At the r²SCAN level, KPrSiSe4 (P2_1, no. 4) shows a density ρ of 4.22 g/cm^3 and a ΔE vs. competing phases of -43 meV per atom. When KPrSiSe4 (phase not stated) is measured, the density is 4.357 g/cm³ (single crystal, monoclinic, calculated from X-ray cell).
At the r2SCAN+rVV10 level, CaMgGa3 (I-4m2, no. 119) (no spin) shows a density ρ of 4.46 g/cm^3, an atomisation energy per atom of 3.07 eV atom⁻¹ and a DOS at the Fermi level of 0.215 per eV per atom.
At the r²SCAN level, Ti10Ga3As3 (P-62m, no. 189) shows a density ρ of 5.92 g/cm^3, a ΔE vs. competing phases of 2 meV per atom, an atomisation energy per atom of 4.76 eV atom⁻¹ and a DOS at the Fermi level of 0.55 per eV per atom.
At the r2SCAN+rVV10 level, Sr5Bi3 (P6_3/mcm, no. 193) shows a density ρ of 5.84 g/cm^3, a ΔE vs. competing phases of -43 meV per atom, an atomisation energy per atom of 3.27 eV atom⁻¹ and a DOS at the Fermi level of 0.05 per eV per atom. Experimentally, it has a density of 5.77 g/cm³ (Mn5Si3 type, X-ray diffraction).
According to r²SCAN, SrCoSi (P4/nmm) (no spin) has a density ρ of 4.23 g/cm^3, an atomisation energy per atom of 4.14 eV atom⁻¹ and a DOS at the Fermi level of 0.482 per eV per atom.
According to r2SCAN-L, W2Si (Fddd, no. 70) has a density ρ of 15.10 g/cm^3 and a DOS at the Fermi level of 0.42 per eV per atom.
At the r²SCAN level, paolovite (Pd2Sn) (no spin) shows a density ρ of 10.73 g/cm^3, an atomisation energy per atom of 4.33 eV atom⁻¹ and a DOS at the Fermi level of 0.272 per eV per atom. When Pd2Sn (paolovite, Pnma) is measured, the density is 11.08 g/cm³ (calculated from cell, X-ray).
At the r2SCAN+rVV10 level, TlNiS (I4_1/a, no. 88) shows a density ρ of 8.42 g/cm^3, a ΔE vs. competing phases of 69 meV per atom, an atomisation energy per atom of 3.78 eV atom⁻¹ and a DOS at the Fermi level of 0.29 per eV per atom.
According to r²SCAN, CaBiVO5 (Pbca, no. 61) has a density ρ of 5.32 g/cm^3, a ΔE vs. competing phases of -39 meV per atom and an atomisation energy per atom of 5.43 eV atom⁻¹.
At the r²SCAN level, Y2InGaGe (Pmc2_1, no. 26) shows a density ρ of 6.39 g/cm^3, a ΔE vs. competing phases of -6 meV per atom, an atomisation energy per atom of 4.28 eV atom⁻¹ and a DOS at the Fermi level of 0.29 per eV per atom.
According to r²SCAN, η2-CuAl (C2/m, no. 12) has a density ρ of 5.49 g/cm^3, a ΔE vs. competing phases of -13 meV per atom, an atomisation energy per atom of 3.98 eV atom⁻¹ and a DOS at the Fermi level of 0.19 per eV per atom. Experiment gives CuAl (C2/m) a density of 5.31 g/cm³ (η).
According to r2SCAN+rVV10, chalcopyrite LiInTe2 has a density ρ of 4.79 g/cm^3, a ΔE vs. competing phases of -31 meV per atom and an atomisation energy per atom of 3.07 eV atom⁻¹. When it is measured, the density is 4.87 g/cm³ (tetragonal).
According to r²SCAN, Ni3TeO6 (R3, no. 146) has a density ρ of 6.42 g/cm^3, a ΔE vs. competing phases of -35 meV per atom and an atomisation energy per atom of 4.50 eV atom⁻¹.
According to r²SCAN, defect chalcopyrite CdGa2S4 (I-4, no. 82) has a density ρ of 3.95 g/cm^3, a ΔE vs. competing phases of -30 meV per atom and an atomisation energy per atom of 3.50 eV atom⁻¹. When it is measured, the density is 4.03 g/cm³ (defect chalcopyrite).
At the r2SCAN+rVV10 level, Rb2AuSb (Cmcm) shows a density ρ of 5.56 g/cm^3, a ΔE vs. competing phases of -36 meV per atom and an atomisation energy per atom of 2.64 eV atom⁻¹.
According to r2SCAN+rVV10, Ba5In2I2 (Cmce, no. 64) has a density ρ of 4.94 g/cm^3, a ΔE vs. competing phases of -14 meV per atom and an atomisation energy per atom of 3.15 eV atom⁻¹.
According to r²SCAN, CdPtF6 (R-3, no. 148) has a density ρ of 6.34 g/cm^3, a ΔE vs. competing phases of -87 meV per atom and an atomisation energy per atom of 3.43 eV atom⁻¹. Experiment gives it a density of 6.28 g/cm³ (LiSbF6 type, powder).
At the r2SCAN+rVV10 level, Mg6TiO8 (Fm-3m, no. 225) shows a density ρ of 3.60 g/cm^3, a ΔE vs. competing phases of 35 meV per atom and an atomisation energy per atom of 5.65 eV atom⁻¹.
According to r2SCAN+rVV10, Cd3Te2S (P3m1, no. 156) has a density ρ of 5.53 g/cm^3, a ΔE vs. competing phases of 45 meV per atom and an atomisation energy per atom of 2.56 eV atom⁻¹.
At the r²SCAN level, Sr4As2O (I4/mmm, no. 139) shows a density ρ of 4.46 g/cm^3, a ΔE vs. competing phases of -41 meV per atom and an atomisation energy per atom of 4.10 eV atom⁻¹.
At the r²SCAN level, Fe5Si (Immm) shows a density ρ of 7.45 g/cm^3, a ΔE vs. competing phases of 13 meV per atom, an atomisation energy per atom of 4.81 eV atom⁻¹ and a DOS at the Fermi level of 0.76 per eV per atom.
At the r²SCAN level, Sc16HfCo24Ir7 (C2/m, no. 12) shows a density ρ of 8.71 g/cm^3, a ΔE vs. competing phases of 65 meV per atom, an atomisation energy per atom of 5.32 eV atom⁻¹ and a DOS at the Fermi level of 0.65 per eV per atom.
At the r2SCAN+rVV10 level, HoAgTeS (P3m1) shows a density ρ of 6.67 g/cm^3 and a ΔE vs. competing phases of 101 meV per atom.
According to r²SCAN, LaCoGe (P4/nmm, no. 129) (no spin) has a density ρ of 7.25 g/cm^3, an atomisation energy per atom of 4.72 eV atom⁻¹ and a DOS at the Fermi level of 0.731 per eV per atom.
According to r²SCAN, Fe4AlSi3 (P4/mmm) has a density ρ of 6.69 g/cm^3, a ΔE vs. competing phases of 1 meV per atom, an atomisation energy per atom of 4.83 eV atom⁻¹ and a DOS at the Fermi level of 0.26 per eV per atom.
At the r2SCAN+rVV10 level, Sr4NiZn3 (Pmm2, no. 25) shows a density ρ of 4.29 g/cm^3, a ΔE vs. competing phases of 39 meV per atom, an atomisation energy per atom of 2.34 eV atom⁻¹ and a DOS at the Fermi level of 0.65 per eV per atom.
According to r²SCAN, Ti7Nb8AgC16 (P-1) has a density ρ of 6.57 g/cm^3, a ΔE vs. competing phases of 176 meV per atom, an atomisation energy per atom of 7.13 eV atom⁻¹ and a DOS at the Fermi level of 0.32 per eV per atom.
According to r2SCAN+rVV10, BaGa4 (I4/mmm, no. 139) has a density ρ of 6.29 g/cm^3, an atomisation energy per atom of 3.40 eV atom⁻¹ and a DOS at the Fermi level of 0.258 per eV per atom.
According to r²SCAN, Pd5InSe (P4/mmm, no. 123) has a density ρ of 10.40 g/cm^3, a ΔE vs. competing phases of 1 meV per atom, an atomisation energy per atom of 4.04 eV atom⁻¹ and a DOS at the Fermi level of 0.46 per eV per atom.
According to r²SCAN, Ba8Sr23VO32 (P4/mmm, no. 123) has a density ρ of 5.28 g/cm^3, a ΔE vs. competing phases of 78 meV per atom and an atomisation energy per atom of 5.22 eV atom⁻¹.
According to r²SCAN, YAg4Al2 (I4/mmm, no. 139) has a density ρ of 7.46 g/cm^3, a ΔE vs. competing phases of 38 meV per atom, an atomisation energy per atom of 3.51 eV atom⁻¹ and a DOS at the Fermi level of 0.38 per eV per atom.
According to r²SCAN, Y4Zr3O12 (P-1, no. 2) has a density ρ of 5.41 g/cm^3, a ΔE vs. competing phases of -13 meV per atom and an atomisation energy per atom of 7.40 eV atom⁻¹.